DFT results

Crystal  Functional  Result
Ga₂AsP(112) [zincblende (110)]/Ge(110) stack, coincidence cell 2  r²SCAN+rVV10  work of separation 2.17 J/m²; shortest distance across 2.38 Å; interface dipole -0.112 eV
BaO₂H₂(001)/Si(111) stack  r²SCAN+rVV10  shortest distance across 1.67 Å